Simulation summary

| Crystal | Space group | Functional | Remark | Energy relative to the composition-weighted average of La2OSe2 and La2OS2 in their P21/c forms [meV/atom] |
|---|---|---|---|---|
| triclinic La8O4SeS7 | P1, #1 | HSE | doubtful: it includes the strain energy of another functional's geometry | 5.499 |
| triclinic La8O4Se7S | P1, #1 | HSE | doubtful: it includes the strain energy of another functional's geometry | 0.048 |